According to HSE06 on r²SCAN geometries, a Ga atom (bonded to 5 O; 2.70 Å from the defect) at interstitial H (charge -1; as a hydroxyl; nearest metals Ga at 2.4 Å, Zn at 2.5 Å, Zn at 2.6 Å, Zn at 2.6 Å and Ga at 2.7 Å) in amorphous gallium zinc oxide with an atomic Ga:Zn ratio of 2:1 (remark: such values missed their lab check; a learned potential made the glass; metals trap two of the electrons; includes a lasting rearrangement of the glass) has a quadrupole coupling C_Q of ⁷¹Ga of -10.4 MHz.
According to RPBE//rev-vdW-DF2, Hf(cyclo[CCHCHCHCH])Cp adsorbed on Si-terminated HfSi(210) (axes b < c < a) (remark: the same calculation in rev-vdW-DF2 missed its lab check) has a formation energy (against Hf(s), CH4(g) and H2(g)) of 11.89 eV.
At the ωB97X-D3(BJ) level, gas-phase HF activation by Ni(CO)3 through oxidative addition to yield NiHF(CO)3 (remark: the path may end in a higher isomer of the product) shows a F-H distance (broken bond, in the product) of 3.28 Å, a F-H Mayer bond order (broken bond, in the product) of 0.03, a Ni-F distance (new bond in the product) of 1.84 Å, a Ni-F Mayer bond order (new bond in the product) of 0.74, a Ni-H distance (new bond in the product) of 1.44 Å and a Ni-H Mayer bond order (new bond in the product) of 0.84.
According to rev-vdW-DF2 on r²SCAN+rVV10 geometries, one Br atom on free-standing monolayer h-BN with a four-atom hole (one N and its three neighbours) (remark: r2SCAN+rVV10 missed the one such barrier measured; bonds of the sheet break open; the top is no saddle, but the path's highest minimum; only between two bound sites, not for getting free; leaving the opening costs more; partly strain, at r2SCAN+rVV10's lattice constant) has a barrier to pass through the sheet from its deepest site of 1.04 eV.
According to hybrid DFT (HSE06), Hf on Sb's site in BiSbTe3 in P2/m (an ordered alloy) (remark: a further charge may be stable; this method missed its lab check) has a highest stable charge of 1 e and a lowest stable charge of 0.00 e.
At the PBEsol ΔSCF on r²SCAN geometries level, La on Hf's site next to Y on Hf's site in HfZrO4 in Pc (polar orthorhombic phase, Hf and Zr in alternate (001) planes, charge 0, atom: O with 1 O at 1.49 Å, 1 Zr at 2.15 Å, 1 Y at 2.25 Å and 1 La at 2.49 Å, 2.3 Å from the defect) (remark: such values missed their lab check; less sure, as charge may have moved towards the hole) shows a core-level O 1s binding-energy shift (relative to the same site in the perfect crystal) of 2.74 eV and a core-level O 1s binding-energy shift (relative to the mean over O's sites in the perfect crystal) of 2.52 eV.
At the HSE06 on r²SCAN geometries level, a Zn atom (bonded to 4 O; 3.30 Å from the defect) at interstitial H (charge -1; as H on metal; nearest metals Zn at 1.6 Å, In at 1.9 Å, Zn at 2.2 Å, In at 3.2 Å and In at 3.2 Å) in amorphous In-Zn oxide (In:Zn = 1:1) (remark: such values missed their lab check; a learned potential made the glass; usually not the lowest form at this charge) shows a quadrupole coupling C_Q of ⁶⁷Zn of 7.8 MHz.
At the DFT (r2SCAN) level, Pd at an interstitial site in rhombohedral LiNbO3 in R3c, #161 (remark: this charge state isn't settled) shows a Bader charge of the Pd atom (defect charge +6) of 1.67 e.
At the RPBE level, Y impurity at the (10-11) symmetric tilt boundary with [1-210] tilt axis in hexagonal close-packed Ru (one solute per 0.66 nm² of boundary area) (remark: the same calculation in r2SCAN missed its lab check) shows a segregation energy from a substitutional site in bulk Ru (negative if bound) (most stable site) of -0.73 eV.
According to DFT (r2SCAN), an O atom (bonded to 1 Ga and 3 Zn; 2.91 Å from the defect) (the lower in coupling of 2 such) at interstitial H (charge -1; as a hydroxyl; nearest metals Ga at 2.2 Å, Ga at 2.5 Å, Zn at 2.6 Å, Zn at 2.6 Å and Zn at 2.9 Å) in amorphous gallium zinc oxide with an atomic Ga:Zn ratio of 1:5 (remark: such values missed their lab check; a learned potential made the glass; it may ionize in a larger cell; metals trap two of the electrons, and in HSE06 such forms are almost never as stable as charge +1) has a quadrupole coupling C_Q of ¹⁷O of -3.72 MHz and a field-gradient asymmetry η of 0.31.
According to optB88-vdW//rev-vdW-DF2, the reaction Ti(CH3CH(CH3)O)4(g) + 2 Al(CH3)3(g) → TiAl(s) + Al(CH3CH(CH3)O)(CH3)2(g) + 5/6 CH3CH2CH3(g) + 13/6 CH3CHCH2(g) + 1/3 CH3CCH(g) + 3 CO(g) + 6 H2(g) (remark: this method missed its lab check, putting depositions too far uphill) has an electronic reaction energy of 10.73 eV, a reaction free energy with each gas at 1 bar (200 °C) of 2.77 eV, a reaction free energy with each gas at 1 bar (300 °C) of 1.41 eV and a reaction free energy with each gas at 1 bar (400 °C) of 0.04 eV.
According to DFT (r2SCAN), the recoil ejection of N from the surface of copper (111) (clean starting surface, added nitrogen coverage 1.5 nm⁻²) (momentum imparted along the outward normal to the topmost atom, N, held to the surface by 3 N-Cu bonds, 0.66 nm² surface cell at 0 K) has a mean length of its N-Cu bonds to the surface (before the kick) of 1.82 Å, a Bader charge of the kicked N (before the kick) of -0.91 e and a mean Bader charge of the Cu bonded to it (before the kick) of 0.22 e.
According to HSEsol, a Hf-for-Al substitution complexed with a Ca-for-La substitution in rhombohedral perovskite LaAlO3 (ground-state configuration in each charge state) (remark: rough, as the host's stress is far from linear; the supercell may bias an open shell's anisotropy; not checked against measurements) has a lowest principal value of the elastic dipole (positive if it expands the crystal) (charge +1, Fermi level at the valence band top) of 13.4 eV, a middle principal value of the elastic dipole (positive if it expands the crystal) (charge +1, Fermi level at the valence band top) of 17.9 eV and a highest principal value of the elastic dipole (positive if it expands the crystal) (charge +1, Fermi level at the valence band top) of 22.8 eV.
At the r²SCAN+rVV10 level, the ClF3 adsorption complex on Si0.5Ge0.5(100)-(2x1) at an chlorine coverage of one atom per dimer atom (coverage 0.82 × 10¹⁴ cm⁻², molecular state) (remark: one random arrangement of the alloy; at best metastable, as a reacted form is lower in r2SCAN+rVV10) shows a shortest bond from adsorbate Cl to surface Cl of 2.67 Å and a largest change in Cl-F bond length on adsorption of 0.137 Å.
At the r²SCAN ΔSCF on r²SCAN+rVV10 geometries level, a B atom (bonded to 3 H, and to O of the surface) of intact adsorbed BH3 on OH-terminated amorphous HfO2 (6.7 OH nm⁻²) (surface coverage 0.84 nm⁻²) (remark: not checked against measurements; one small patch, and a learned potential made the glass) shows a core-level B 1s binding-energy shift (relative to B bonded to 3 H in gaseous BH3) of -3.83 eV, an initial-state part of the B 1s shift (relative to B bonded to 3 H in gaseous BH3) of -0.73 eV and a final-state (screening) part of the B 1s shift (relative to B bonded to 3 H in gaseous BH3) of -3.10 eV.
According to DD-PBE0 on HSE06 geometries, Au on Si's site next to Sb on Si's site in diamond cubic Si in Fd-3m (charge +1, spin 1/2, about Cs symmetry, nucleus: Si with 3 Si at 2.31 to 2.40 Å and 1 Au at 2.41 Å, 4.02 Å from the atom with the most spin, mean of 2 alike) (remark: the ground state is unsure) has a net spin on the atom (in its Voronoi cell) of 0.053 electrons.